Relaxed structures from a DFT study of O on P's site at the intrinsic stacking fault on (111) in AlP (F-43m)

They can include metastable forms, forms that only their symmetry keeps from distorting, and reference structures, such as a clean host or a free molecule. Many lattices were held, and may come from another functional. Learned potentials proposed many of the starting structures, and made any amorphous part.

A periodic cell with the fault and a point defect at one site (96 Al, 1 O and 95 P atoms, charge +1), relaxed in r2SCAN:
192
Lattice="11.6084 -6.7021 0 0 13.4042 0 0 0 25.2968" pbc="T T T"
Al 0.284 0.162 0.017
Al 3.59 0.163 0.017
Al 1.938 3.026 0.017
P 7.729 0.008 2.347
P 9.687 3.356 2.347
P -0.001 6.688 2.347
P 3.872 6.689 2.347
P 7.751 6.71 2.347
P 5.792 10.059 2.347
P 9.676 -3.352 2.353
P 0.034 0.019 2.358
P 3.837 0.019 2.358
P 1.935 3.313 2.358
P 5.803 3.35 2.353
P 1.936 10.056 2.352
Al 7.736 -4.46 3.14
Al 5.792 -1.109 3.126
Al 9.665 -1.118 3.14
Al 7.743 2.242 3.14
Al 1.936 5.57 3.126
Al 5.814 5.584 3.14
Al 9.687 5.593 3.126
Al 0.006 8.929 3.14
Al 3.865 8.929 3.14
Al 11.605 -4.465 3.182
Al 3.874 2.237 3.182
Al 1.935 12.282 3.182
P 7.734 -4.465 5.507
P 11.604 -4.466 5.537
P 5.794 -1.111 5.497
P 9.668 -1.115 5.507
P 3.872 2.237 5.537
P 7.742 2.238 5.506
P 1.934 5.575 5.497
P 5.808 5.587 5.506
P 9.682 5.591 5.497
P 0 8.931 5.506
P 3.868 8.932 5.507
P 1.934 12.284 5.537
Al 7.731 -2.23 6.294
Al 11.604 -2.227 6.305
Al 1.934 1.118 6.316
Al 5.811 1.117 6.305
Al 9.673 1.117 6.3
Al 3.872 4.475 6.305
Al 7.745 4.473 6.294
Al 11.604 4.462 6.305
Al 1.934 7.812 6.294
Al 5.803 7.82 6.3
Al 9.665 7.819 6.305
Al 3.873 11.165 6.305
P 3.87 -2.235 8.672
P 7.735 -2.232 8.664
P 11.606 -2.23 8.672
P 1.933 1.118 8.68
P 5.806 1.117 8.672
P 9.672 1.118 8.668
P 3.869 4.472 8.672
P 7.74 4.47 8.664
P 11.605 4.467 8.672
P 1.933 7.817 8.664
P 5.803 7.82 8.668
P 9.669 7.819 8.672
Al 5.804 -3.351 9.464
Al 9.67 -3.349 9.461
Al 3.871 -0.001 9.465
Al 7.739 0 9.464
Al 11.607 0.003 9.464
Al 1.933 3.355 9.465
Al 5.805 3.353 9.461
Al 9.67 3.351 9.464
Al 3.868 6.705 9.464
Al 7.735 6.702 9.464
Al 11.604 6.702 9.466
Al 1.933 10.051 9.46
P 5.804 -3.351 11.842
P 9.671 -3.349 11.839
P 3.87 0 11.843
P 7.739 0.001 11.841
P 11.607 0.003 11.842
P 1.933 3.354 11.843
P 5.804 3.353 11.84
P 9.671 3.351 11.841
P 3.868 6.705 11.841
P 7.736 6.703 11.841
P 11.605 6.702 11.843
P 1.933 10.053 11.839
Al 9.67 -5.583 12.63
Al 3.869 -2.235 12.63
Al 7.737 -2.232 12.631
Al 11.606 -2.231 12.63
Al 1.933 1.118 12.627
Al 5.805 1.119 12.63
Al 9.672 1.118 12.631
Al 3.869 4.471 12.63
Al 7.738 4.47 12.631
Al 11.606 4.467 12.63
Al 1.933 7.82 12.631
Al 5.803 7.82 12.631
P 9.67 -5.583 15.012
P 7.735 -2.231 15.012
P 11.606 -2.23 15.012
P 1.934 1.118 15.008
P 5.807 1.119 15.011
P 9.673 1.118 15.012
P 3.872 4.472 15.011
P 7.741 4.471 15.012
P 11.607 4.466 15.011
P 1.934 7.817 15.012
P 5.804 7.82 15.012
P 3.87 11.168 15.011
Al 5.805 -3.352 15.797
Al 9.67 -3.348 15.787
Al 3.871 0 15.781
Al 7.741 0.001 15.797
Al 11.606 0.004 15.798
Al 9.672 3.35 15.797
Al 1.934 3.355 15.781
Al 5.807 3.354 15.788
Al 3.871 6.706 15.797
Al 7.736 6.704 15.797
Al 11.606 6.702 15.782
Al 1.934 10.05 15.787
P 5.808 -3.353 18.175
P 9.66 -3.342 18.166
P 3.876 -0.002 18.161
P 7.744 0 18.175
P 9.672 3.349 18.175
P 1.936 3.358 18.161
P 5.82 3.36 18.166
P 0 6.707 18.175
P 3.872 6.707 18.175
P 7.736 6.702 18.175
P 11.604 6.7 18.161
P 1.936 10.037 18.166
Al 11.596 -4.459 18.903
Al 3.884 2.243 18.903
Al 1.936 12.272 18.903
Al 5.812 -1.12 18.953
Al 9.679 -1.112 18.969
Al 7.741 2.229 18.969
Al 11.603 2.237 18.969
Al 1.936 5.594 18.953
Al 5.8 5.59 18.969
Al 9.668 5.582 18.954
Al 3.876 8.939 18.969
Al 7.739 8.931 18.969
P 7.748 -4.475 21.347
P 11.573 -4.446 21.306
P 5.814 -1.122 21.328
P 9.685 -1.12 21.347
P 7.733 2.228 21.347
P 3.908 2.256 21.306
P 1.936 5.595 21.328
P 5.796 5.582 21.347
P 9.667 5.581 21.328
P 0 8.946 21.347
P 3.874 8.946 21.347
P 1.937 12.244 21.306
Al 1.936 1.117 21.592
Al 3.895 -2.227 22.141
Al 7.748 -2.238 22.13
Al 5.812 1.093 22.141
Al 9.675 1.117 22.141
Al 0.019 4.485 22.142
Al 3.854 4.485 22.141
Al 7.734 4.464 22.13
Al 11.587 4.475 22.141
Al 1.937 7.828 22.13
Al 5.806 7.819 22.141
Al 9.67 7.796 22.141
P 9.817 -5.583 24.505
P 7.726 -2.226 24.495
P 3.799 -2.112 24.505
P 5.665 1.119 24.505
P 9.676 1.117 24.508
P 0.071 4.344 24.505
P 3.803 4.345 24.505
P 7.756 4.476 24.495
P 1.936 7.802 24.495
P 5.806 7.82 24.508
P 0.074 11.291 24.505
O 1.936 1.117 25
Al 5.758 -3.305 25.282
Al 9.672 -3.349 25.281
Al 7.677 0.018 25.282
Al 5.81 3.353 25.281
Al 9.724 3.397 25.282
Al 0.018 6.637 25.282
Al 3.856 6.638 25.282
Al 7.805 6.721 25.282
Al 1.937 10.049 25.281

A periodic cell with the fault and a point defect at one site (96 Al, 1 O and 95 P atoms, charge +1), relaxed in r2SCAN:
192
Lattice="11.6084 -6.7021 0 0 13.4042 0 0 0 25.2968" pbc="T T T"
Al 9.681 -3.329 0
Al 1.956 10.051 0.001
Al 11.158 6.443 0.167
P 3.788 0.044 2.224
P 1.929 3.263 2.224
P 7.709 -0.001 2.344
P 11.593 -0.028 2.341
P 5.789 3.345 2.348
P 3.851 6.682 2.344
P 5.769 10.059 2.342
P 9.649 -3.351 2.356
P 9.658 3.332 2.358
P 7.712 6.703 2.357
P 11.582 6.69 2.406
P 1.92 10.037 2.357
Al 11.591 -4.446 3.133
Al 5.74 -1.094 3.079
Al 9.645 -1.116 3.147
Al 3.849 2.226 3.138
Al 11.596 2.207 3.145
Al 1.919 5.523 3.078
Al 3.853 8.916 3.147
Al 7.706 8.944 3.145
Al 1.942 12.267 3.133
Al 7.713 2.225 3.152
Al 5.781 5.573 3.152
Al 9.615 5.555 3.18
P 11.598 -4.471 5.497
P 5.764 -1.107 5.462
P 9.653 -1.118 5.51
P 3.854 2.23 5.501
P 7.723 2.229 5.516
P 11.596 2.221 5.509
P 1.919 5.552 5.461
P 5.788 5.581 5.516
P 9.656 5.579 5.531
P 3.854 8.927 5.51
P 7.717 8.939 5.509
P 1.923 12.287 5.497
Al 7.704 -2.224 6.284
Al 11.593 -2.237 6.296
Al 1.923 1.115 6.301
Al 5.785 1.111 6.299
Al 9.658 1.113 6.31
Al 3.851 4.462 6.299
Al 7.716 4.46 6.316
Al 11.602 4.457 6.3
Al 1.922 7.791 6.283
Al 5.789 7.815 6.309
Al 9.657 7.826 6.3
Al 3.855 11.166 6.297
P 7.721 -2.229 8.657
P 11.599 -2.234 8.664
P 1.925 1.117 8.668
P 5.792 1.115 8.668
P 9.665 1.116 8.676
P 3.857 4.467 8.668
P 7.728 4.467 8.68
P 11.602 4.467 8.667
P 1.926 7.808 8.656
P 5.794 7.82 8.676
P 9.665 7.822 8.667
P 3.86 11.17 8.665
Al 9.66 -3.346 9.46
Al 3.859 -0.002 9.469
Al 7.727 0 9.471
Al 11.602 -0.002 9.47
Al 5.791 3.349 9.47
Al 1.924 3.351 9.469
Al 9.668 3.351 9.471
Al 3.859 6.7 9.471
Al 7.732 6.705 9.471
Al 11.6 6.703 9.467
Al 1.928 10.046 9.46
Al 5.795 10.056 9.47
P 5.805 -3.344 11.849
P 9.673 -3.346 11.84
P 0 0.004 11.845
P 3.867 0.003 11.847
P 7.736 0.001 11.849
P 1.932 3.354 11.847
P 5.8 3.353 11.848
P 9.675 3.356 11.849
P 0.003 6.706 11.849
P 3.865 6.706 11.849
P 7.741 6.707 11.848
P 1.935 10.056 11.841
Al 9.677 -5.578 12.643
Al 3.868 -2.231 12.643
Al 7.744 -2.233 12.649
Al 1.934 1.121 12.642
Al 5.802 1.119 12.645
Al 9.674 1.12 12.637
Al -0.001 4.471 12.643
Al 3.867 4.471 12.645
Al 7.737 4.471 12.639
Al 1.935 7.828 12.649
Al 5.804 7.824 12.637
Al 0.004 11.175 12.643
P 9.689 -5.578 15.025
P 3.88 -2.225 15.025
P 7.762 -2.235 15.033
P 1.945 1.125 15.024
P 5.811 1.121 15.026
P 9.683 1.124 15.016
P 0.012 4.476 15.025
P 3.874 4.475 15.026
P 7.743 4.472 15.02
P 1.944 7.844 15.033
P 5.813 7.827 15.016
P 0.012 11.184 15.025
Al 9.7 -3.351 15.833
Al 5.818 -3.344 15.804
Al 0.015 0.011 15.819
Al 3.876 0.007 15.816
Al 7.751 0.004 15.804
Al 1.942 3.356 15.816
Al 5.809 3.356 15.812
Al 9.684 3.359 15.797
Al 0.011 6.714 15.804
Al 3.877 6.714 15.804
Al 7.749 6.71 15.796
Al 1.946 10.08 15.834
P 9.726 -3.358 18.221
P 5.828 -3.341 18.179
P 0.023 0.014 18.202
P 3.887 0.012 18.196
P 7.762 0.005 18.178
P 1.953 3.361 18.196
P 5.814 3.357 18.191
P 9.693 3.362 18.17
P 0.02 6.719 18.178
P 3.884 6.721 18.178
P 7.757 6.714 18.17
P 1.954 10.104 18.221
Al 7.764 -4.458 18.962
Al 1.955 -1.06 19.04
Al 5.827 -1.108 18.965
Al 9.7 -1.11 18.964
Al 0.059 2.225 19.04
Al 3.878 2.24 18.984
Al 7.761 2.243 18.953
Al 1.953 5.601 18.964
Al 5.822 5.6 18.952
Al 9.688 5.595 18.952
Al 0.021 8.955 18.962
Al 3.888 8.956 18.964
P 7.772 -4.456 21.338
P 5.822 -1.104 21.338
P 9.701 -1.109 21.338
P 7.777 2.247 21.327
P 1.954 5.595 21.338
P 5.834 5.612 21.326
P 9.688 5.594 21.328
P 0.027 8.959 21.338
P 3.889 8.958 21.338
P 3.899 2.251 21.37
P 1.96 -1.013 21.46
P 0.103 2.205 21.46
Al 9.706 -5.584 22.101
Al 3.881 -2.217 22.127
Al 7.759 -2.219 22.115
Al 5.847 1.138 22.108
Al 9.703 1.125 22.117
Al 0.02 4.471 22.127
Al 3.909 4.496 22.107
Al 7.754 4.477 22.114
Al 1.958 7.83 22.114
Al 5.825 7.841 22.117
Al 0.016 11.199 22.101
Al 2.069 1.194 22.425
O 2.361 1.364 24.325
P 7.736 -2.238 24.487
P 3.806 -2.103 24.49
P 5.789 1.14 24.473
P 9.683 1.06 24.488
P 0.081 4.349 24.489
P 3.88 4.445 24.472
P 11.601 4.415 24.482
P 7.753 4.477 24.489
P 1.928 7.82 24.486
P 9.623 7.841 24.481
P 5.758 7.858 24.488
Al 3.702 0.231 25.118
Al 2.05 3.093 25.119
Al 5.757 -3.286 25.278
Al 7.712 -0.01 25.279
Al 9.645 3.289 25.292
Al 5.822 3.363 25.275
Al 0.031 6.63 25.277
Al 3.846 6.686 25.279
Al 7.669 6.711 25.291

A periodic cell with the fault and a point defect at one site (96 Al, 1 O and 95 P atoms, charge +1), relaxed in r2SCAN:
192
Lattice="11.6084 -6.7021 0 0 13.4042 0 0 0 25.2968" pbc="T T T"
Al 7.808 0.008 -0.002
Al 5.797 3.372 0.004
Al 5.832 9.99 -0.002
Al 1.914 10.05 0.004
Al 4.318 -0.258 0.168
P 0.081 0.043 2.226
P 1.938 3.261 2.226
P 9.707 3.355 2.345
P 0.017 6.68 2.348
P 3.883 6.672 2.345
P 7.767 6.699 2.348
P 9.687 -3.358 2.35
P 3.893 -0.013 2.407
P 7.763 -0.001 2.361
P 5.827 3.349 2.36
P 1.948 10.035 2.36
P 5.817 10.033 2.361
Al 0.018 2.224 3.141
Al 7.77 2.24 3.148
Al 3.884 2.254 3.136
Al 1.948 5.52 3.082
Al 9.737 5.607 3.081
Al 3.88 8.907 3.149
Al 1.925 12.265 3.136
Al 7.762 -4.478 3.155
Al 5.859 -1.149 3.184
Al 9.695 -1.131 3.155
Al 5.831 5.584 3.15
Al 0.014 8.914 3.15
P 7.751 -4.476 5.519
P 1.943 -1.12 5.5
P 5.818 -1.126 5.535
P 9.686 -1.124 5.519
P 0.012 2.227 5.504
P 3.876 2.228 5.5
P 7.758 2.234 5.512
P 1.947 5.549 5.465
P 5.821 5.581 5.513
P 9.711 5.593 5.464
P 0.012 8.924 5.513
P 3.879 8.92 5.512
Al 9.689 -5.593 6.303
Al 7.758 -2.245 6.32
Al 1.943 1.113 6.303
Al 5.818 1.121 6.303
Al 9.686 1.11 6.313
Al 0.015 4.459 6.302
Al 3.881 4.462 6.3
Al 7.771 4.476 6.287
Al 1.944 7.788 6.287
Al 5.816 7.812 6.313
Al 0.011 11.163 6.3
Al 3.872 11.156 6.303
P 9.682 -5.59 8.671
P 7.746 -2.238 8.684
P 1.941 1.114 8.67
P 5.809 1.117 8.67
P 9.68 1.114 8.68
P 0.009 4.464 8.671
P 3.875 4.465 8.668
P 7.753 4.471 8.66
P 1.94 7.806 8.66
P 5.809 7.816 8.68
P 0.005 11.167 8.668
P 3.872 11.166 8.67
Al 5.806 -3.354 9.475
Al 9.683 -3.356 9.473
Al 0.006 -0.004 9.472
Al 3.874 -0.002 9.47
Al 7.742 0 9.475
Al 1.941 3.348 9.472
Al 5.814 3.354 9.464
Al 9.679 3.351 9.473
Al 0.006 6.697 9.474
Al 3.872 6.698 9.473
Al 7.747 6.699 9.474
Al 1.937 10.044 9.464
P 3.867 0.002 11.848
P 1.934 3.352 11.85
P 5.801 3.354 11.844
P 1.931 10.055 11.844
P 9.675 -3.351 11.851
P 5.8 -3.348 11.853
P -0.001 0.001 11.85
P 7.734 0.003 11.852
P 9.669 3.356 11.852
P 0.001 6.704 11.853
P 3.863 6.704 11.852
P 7.738 6.701 11.853
Al 9.673 -5.585 12.648
Al 3.862 -2.23 12.646
Al 7.738 -2.233 12.643
Al 1.932 1.119 12.646
Al 5.797 1.122 12.646
Al 9.671 1.12 12.641
Al 0 4.469 12.648
Al 3.867 4.469 12.646
Al 11.607 4.47 12.646
Al 5.801 7.82 12.641
Al 7.731 4.468 12.653
Al 1.932 7.827 12.653
P 3.856 -2.221 15.029
P 7.733 -2.23 15.024
P 11.602 -2.227 15.03
P 1.923 1.125 15.028
P 5.787 1.124 15.029
P 9.664 1.125 15.02
P 3.856 4.476 15.029
P 7.714 4.466 15.037
P 11.596 4.477 15.029
P 1.925 7.843 15.036
P 5.794 7.826 15.02
P 9.665 7.823 15.03
Al 11.6 -6.695 15.819
Al 5.793 -3.343 15.8
Al 9.668 -3.347 15.816
Al 3.852 0.011 15.823
Al 7.727 0.008 15.8
Al 11.599 0.011 15.808
Al 1.926 3.356 15.819
Al 5.776 3.351 15.837
Al 9.659 3.358 15.808
Al 3.857 6.713 15.808
Al 7.725 6.706 15.808
Al 1.922 10.079 15.837
P 11.591 -6.69 18.199
P 5.785 -3.34 18.173
P 9.663 -3.344 18.196
P 3.846 0.015 18.206
P 7.721 0.013 18.173
P 11.593 0.019 18.182
P 5.752 3.344 18.225
P 1.916 3.362 18.2
P 9.65 3.361 18.182
P 3.849 6.719 18.182
P 7.716 6.708 18.182
P 1.916 10.104 18.225
Al 11.6 -4.462 18.987
Al 1.914 -1.06 19.042
Al 5.79 -1.107 18.954
Al 9.656 -1.101 18.956
Al 3.811 2.225 19.043
Al 7.713 2.244 18.966
Al 11.59 2.254 18.968
Al 1.916 5.602 18.968
Al 5.778 5.593 18.967
Al 9.651 5.594 18.968
Al 7.717 8.945 18.956
Al 3.849 8.955 18.965
P 5.791 -1.108 21.33
P 9.644 -1.09 21.33
P 7.706 2.247 21.342
P 11.589 2.256 21.341
P 1.916 5.595 21.341
P 5.777 5.593 21.341
P 9.657 5.598 21.341
P 7.702 8.95 21.33
P 3.843 8.959 21.341
P 11.579 -4.45 21.374
P 1.91 -1.014 21.462
P 3.768 2.205 21.463
Al 3.854 -2.205 22.104
Al 7.725 -2.225 22.117
Al 11.57 -2.206 22.11
Al 5.773 1.118 22.104
Al 9.653 1.139 22.12
Al 3.85 4.471 22.131
Al 7.719 4.484 22.118
Al 11.597 4.485 22.131
Al 1.913 7.83 22.118
Al 5.776 7.827 22.12
Al 9.631 7.84 22.111
Al 1.802 1.194 22.425
O 1.51 1.364 24.326
P 9.69 -5.562 24.476
P 11.597 -2.258 24.475
P 7.724 -2.225 24.492
P 5.854 1.138 24.484
P 9.719 1.156 24.492
P 3.788 4.348 24.493
P 7.742 4.463 24.49
P 1.941 7.819 24.49
P 5.794 7.761 24.492
P 3.877 11.117 24.485
P 0.064 11.302 24.493
Al 0.169 0.231 25.121
Al 1.819 3.092 25.122
Al 9.655 -3.339 25.278
Al 9.722 3.416 25.281
Al 3.838 6.629 25.281
Al 0.023 6.685 25.283
Al 7.766 6.691 25.283
